First-principles data

HfZr₂BC (C2/c, monoclinic) by PET-OMAD-S (machine-learned potential) -> transverse elastic wave velocity in the polycrystal 3.194 km s⁻¹, elastic Debye temperature θ_D 419.1 K
Ca₂Sn₄Se₅S (Cmmm, orthorhombic) by PET-OMat-S (machine-learned potential) -> transverse elastic wave velocity in the polycrystal 2.239 km s⁻¹, elastic Debye temperature θ_D 247.1 K